Computed values

With LDA, we obtain for Mg3ZnS4 (Cmmm, No. 65) (remark: doubtful: it includes the strain energy of another functional's geometry) a formation energy of -1.3 eV/atom.